First-principles data

zincblende SiGe [F-43m], B_i center, an ordered alloy, charge +1, C3v symmetry, local vibrational mode: the 3rd highest of 3 found about its light atoms, mostly of atoms other than the defect's B, 2-fold degenerate, in a phonon gap by HSE06 at r2SCAN's lattice (remark: its lab check passed, but had no case like this; the structure may be metastable in r2SCAN; further local modes may be missing) -> harmonic frequency calculated in the 64-atom host supercell with one k-point 269 cm⁻¹